DFT results

Q: What does DFT-PBEsol give for the C_i (q = 0) defect in BaB6 (barium boride) (R-3m, No. 166) (biaxially strained by +3% in the (111) plane, supercell of 28 atoms, barium-rich)?
A: The defect formation energy is 3.31 eV.

Task: estimate the DFT-PBEsol result for the Cu_S (q = 0) defect in lautite (CuAsS) (24-atom host supercell, chemical potentials taken from the elemental phases).
Answer: defect formation energy 2.72 eV

Q: What does revPBE+D3(BJ) give for the V_K (q = 0) defect in scheelite-type KO4I (24-atom host supercell, chemical potentials taken from the elemental phases) (remark: doubtful: it includes the strain energy of another functional's geometry)?
A: The defect formation energy is 6.69 eV.

Q: What does vdW-DF2 give for the V_Mo (q = 0) defect in ordered W0.5Mo0.5S2 (P-6m2, No. 187) (24-atom host supercell, chemical potentials taken from the elemental phases) (remark: doubtful: it includes the strain energy of another functional's geometry)?
A: The defect formation energy is 5.28 eV.

Task: estimate the DFT-r2SCAN result for the V_O (q = 0) defect (site 2 of 2) in hexagonal WO3 (P6/mmm, No. 191) (in the tungsten-rich limit, using a cell of 24 atoms).
Answer: defect formation energy 1.32 eV

Q: What does DFT-r2SCAN give for the V_Fe (q = 0) defect in R-phase BiFeO3 (30-atom host supercell, chemical potentials taken from the elemental phases)?
A: The defect formation energy is 5.34 eV.

Task: estimate the r²SCAN+rVV10 result for the Pt_Zr (q = 0) defect in Zr3PtS8 (zirconium platinum sulfide) (R-3m, No. 166) (24-atom host supercell, chemical potentials taken from the elemental phases) (remark: doubtful: it includes the strain energy of another functional's geometry).
Answer: defect formation energy 4.49 eV

Q: What does DFT (LDA) give for the Ti_P (q = 0) defect in Br1 P1 Ti1 (P3m1, No. 156) (27-atom host supercell, chemical potentials taken from the elemental phases) (remark: doubtful: it includes the strain energy of another functional's geometry)?
A: The defect formation energy is 1.27 eV.

Task: estimate the PET-OMat-S (machine-learned potential) result for a neutral Sb-on-As antisite in In3PAsSb (Cm) (36-atom cell, from the pure elements).
Answer: defect formation energy 0.33 eV

Q: What does PET-OMat-S+D3(BJ) (machine-learned potential) give for the V_S (q = 0) defect (site 2 of 6) in CdZn5S6 (cadmium zinc sulfide) (P3m1, No. 156) (48-atom host supercell, chemical potentials taken from the elemental phases)?
A: The defect formation energy is 3.91 eV.

Q: What does DFT-PBEsol give for the V_W (q = 0) defect in scheelite SrWO4 (24-atom host supercell, chemical potentials taken from the elemental phases) (remark: doubtful: it includes the strain energy of another functional's geometry)?
A: The defect formation energy is 17.40 eV.

Q: What does PET-OMat-S+D3(BJ) (machine-learned potential) give for the Se_S (q = 0) defect (next to 3 In) in Ga1 In1 S1 Se1 (P3m1, No. 156) (32-atom host supercell, chemical potentials taken from the elemental phases)?
A: The defect formation energy is 0.31 eV.

Task: estimate the PET-MAD-S 1.6 (machine-learned potential) result for the V_S (q = 0) defect (site 2 of 5) in ordered Cd0.4Zn0.6S (Cm, No. 8) (30-atom host supercell, chemical potentials taken from the elemental phases).
Answer: defect formation energy 3.67 eV

Task: estimate the SevenNet-0+D3(BJ) (machine-learned potential) result for the V_Se (q = 0) defect (site 2 of 2) in Pt1 S1 Se1 (P3m1, No. 156) (24-atom host supercell, chemical potentials taken from the elemental phases).
Answer: defect formation energy 1.09 eV

Task: estimate the DFT-PBEsol result for the Mg_Zn (q = 0) defect (site 5 of 5) in MgZn5O6 (magnesium zinc oxide) (P3m1, No. 156) (36-atom host supercell, chemical potentials taken from the elemental phases).
Answer: defect formation energy -2.46 eV

Task: estimate the rSCAN result for a neutral Ru vacancy in Ru3RhAl4 (Im-3m) (32-atom cell, from the pure elements).
Answer: defect formation energy 1.62 eV

Q: What does DFT (LDA) give for a neutral Ir vacancy in a sheet of IrO2 (36-atom cell, O-rich) (remark: doubtful: it includes the strain energy of another functional's geometry)?
A: The defect formation energy is -1.72 eV.

Task: estimate the MACE-MPA-0 (machine-learned potential) result for the C_i (q = 0) defect in stannite-type Cu2FeSnSe4 (32-atom host supercell, chemical potentials taken from the elemental phases).
Answer: defect formation energy 3.14 eV

Q: What does DFT-PBE give for a neutral Ti vacancy (site 1 of 2) in Ti5SiN8 (I-4) (28-atom cell, from the pure elements)?
A: The defect formation energy is 10.39 eV.

Q: What does DFT-r2SCAN give for a neutral O interstitial in GaAl3N4 (R-3m) (32-atom cell, from the pure elements) (remark: doubtful: it includes the strain energy of another functional's geometry)?
A: The defect formation energy is 1.42 eV.

Q: What does DFT (LDA) give for the Sn_Si (q = 0) defect in ordered Sn0.25Si0.25Ge0.5 (P-4m2, No. 115) (32-atom host supercell, chemical potentials taken from the elemental phases)?
A: The defect formation energy is -0.08 eV.

Task: estimate the DFT-PBEsol result for the V_N (q = 0) defect (next to 6 Zr) in ordered Zr0.5Ti0.5N (R-3m, No. 166) (32-atom host supercell, chemical potentials taken from the elemental phases).
Answer: defect formation energy 3.40 eV

Task: estimate the SevenNet-0 (machine-learned potential) result for the V_N (q = 0) defect (site 1 of 2) in C1 Hf5 N4 (R-3m, No. 166) (30-atom host supercell, chemical potentials taken from the elemental phases).
Answer: defect formation energy 3.52 eV

Q: What does DFT-PBEsol give for the V_Ga (q = 0) defect (site 2 of 6) in Al1 As6 Ga6 Sb1 (P1, No. 1) (28-atom host supercell, chemical potentials taken from the elemental phases) (remark: doubtful)?
A: The defect formation energy is 3.13 eV.

Q: What does MACE-MPA-0 (machine-learned potential) give for the V_Si (q = 0) defect in willemite-II Si3N4 (I-43d, No. 220) (in the nitrogen-rich limit, using a cell of 28 atoms)?
A: The defect formation energy is 8.46 eV.

Task: estimate the PET-OMat-S+D3(BJ) (machine-learned potential) result for the Cd_Al (q = 0) defect in ZnCdAl4O8 (zinc cadmium aluminum oxide) (F-43m, No. 216) (28-atom host supercell, chemical potentials taken from the elemental phases).
Answer: defect formation energy 7.23 eV

Q: What does DFT-r2SCAN give for the V_Pb (q = 0) defect (site 2 of 4) in Pb4 Se2 Sn1 Te3 (Cm, No. 8) (30-atom host supercell, chemical potentials taken from the elemental phases)?
A: The defect formation energy is 1.85 eV.

Task: estimate the optB88-vdW result for the In_As (q = 0) defect (site 1 of 3) in Al3 As3 In2 P2 (R3m, No. 160) (30-atom host supercell, chemical potentials taken from the elemental phases) (remark: doubtful: it includes the strain energy of another functional's geometry).
Answer: defect formation energy 2.52 eV

Task: estimate the DFT-PBE result for a neutral As-on-Ga antisite (site 5 of 5) in Ga5AlPAs5 (Pm) (24-atom cell, from the pure elements).
Answer: defect formation energy 1.91 eV

Q: What does PET-MAD-S 1.6 (machine-learned potential) give for a neutral Sn vacancy (6-fold site) in Sn4As3 (R-3m) (28-atom cell, Sn-rich)?
A: The defect formation energy is 0.78 eV.

Q: What does WC give for the V_Cs (q = 0) defect in ordered Cs0.5Rb0.5H (R-3m, No. 166) (28-atom host supercell, chemical potentials taken from the elemental phases) (remark: doubtful: it includes the strain energy of another functional's geometry)?
A: The defect formation energy is 2.63 eV.

Task: estimate the PET-OMAD-S (machine-learned potential) result for the N_i (q = 0) defect in LiTi3Se6 (lithium titanium selenide) (P-3m1, No. 164) (30-atom host supercell, chemical potentials taken from the elemental phases) (remark: doubtful: it includes the strain energy of another functional's geometry).
Answer: defect formation energy 0.55 eV